When a shorted capacitor of polar (Pca21) Hf0.5Zr0.5O2 (001) between Nb-ended NbN(111) electrodes (8 cation planes thick, ordered alloy, rock-salt NbN strained to fit the film, abrupt single-domain model, polarization counted from cubic fluorite, at the interface that the polarization points toward) is calculated with r²SCAN+rVV10 (remark: not checked against measurements; an electrode reconstructed; the film reconstructed here), the areal number density of film Zr to electrode Nb contacts is 12.6 per nm², the closest Zr(film)···Nb(electrode) contact is 2.95 Å and the average length of interfacial contacts between Zr atoms of the film and Nb atoms of the electrode is 3.22 Å.